Computed values

At the HSE06-D3(BJ) on r2SCAN+rVV10 geometries level, an antiparallel bilayer of GaSe-type InS midway between AbbA BaaB and AbbA CbbC stacking (stacking notation starts at the bottom, capitals mark anions) (remark: not checked against measurements; sensitive to the layer spacing, which this method didn't relax) shows a relative stacking energy (reference: AbbA BaaB) of 25.69 meV per unit cell.

According to DFT (LDA), a bilayer of GaSe-type In2SSe (S-In-In-Se from the bottom) on InSe in AbbA CbbC stacking (sites lettered from the bottom, anions in capitals, strained to a common lattice) (remark: not checked against measurements) has a relative stacking energy (reference: AbbA BaaB) of -6.70 meV per unit cell, an interlayer spacing d (between the facing atomic planes) of 2.741 Å, a potential step (top vacuum minus bottom vacuum) of 131.4 mV, a rigid-layer shear (C) mode frequency of 16.9 1/cm and an interlayer breathing mode of rigid layers of 23.8 1/cm.

At the r2SCAN+rVV10 level, a bilayer of GaSe-type GaInS2 (S-Ga-In-S from the bottom) on GaSe with its upper layer shifted 5/12 of the cell's long diagonal from AbbA AccA stacking (sites lettered from the bottom, anions in capitals, strained to a common lattice, AbbA BaaB is at 1/3) (remark: not checked against measurements) shows a relative stacking energy (reference: AbbA BaaB) of 8.17 meV per unit cell, an interlayer spacing d (between the facing atomic planes) of 3.299 Å and a potential step (top vacuum minus bottom vacuum) of -398.0 mV.